Calculated properties

one adsorbed P atom on an Ru(10-10) substrate by DFT (PBEsol) => d(ad–Ru), shortest, most stable site 2.35 Å, adatom z coordinate at its ground-state site, with the clean surface's topmost atom at z = 0 1.23 Å, atoms-in-molecules (AIM) charge at the lowest-energy site -0.19 e, magnitude of the adatom's Hirshfeld magnetic moment (spin only) at the lowest-energy site 0.00 μ_B